DFT results

an O vacancy in amorphous InGaZnO4 of low density (5.53 g/cm³), mean over samples / hybrid DFT (HSE06) (remark: a learned potential made the glass; not checked against measurements; the RPA puts such levels lower in energy) / trap depth below EC of the (+2/0) level, with the energetically preferred site taken for each charge 0.02 eV